CoFe, (010) film, about 12 Å thick ({110} on the underlying cubic axes), with Mn for the outermost Fe | PBE | density of states within about 0.2 eV of the Fermi level: 0.930 states/eV per atom | spin polarisation near the Fermi level: -41.79 % | largest spin moment on one atom: 3.175 μB
rhombohedral InAlN₂ in R3m, no. 160, (112̄0) facet, 8.3-Å-thick slab | PBEsol | surface energy: 1.57 J/m²
Nb2BP in P63/mmc | PET-MAD-S 1.6 (machine-learned potential) | lowest optical phonon at the zone centre (negative if imaginary): 118.8 cm⁻¹
monoclinic Pt₂GeSi in P2₁/m, no. 11, (010) facet, 5.5-Å-thick slab | PBEsol | density of states within about 0.2 eV of the Fermi level: 0.465 states/eV per atom